crystal & system & method & remark & isotropic ¹⁸⁹Os hyperfine coupling a [MHz] \\
\hline
monoclinic hafnia & Os on the Hf site, charge 0, spin 1, about C1 symmetry, nucleus: Os with 6 O at 1.94 to 2.17 Å, part of the defect and with the most spin & HSE & transition-metal guests' couplings missed their lab check; much of the isotropic part may be the PAW potential's error; the PAW potential made test molecules' isotropic parts too large; the orbital term is left out, and may be large; the isotropic part lacks core polarization; in a test radical the isotropic part was over 25% off the all-electron value & -300 \\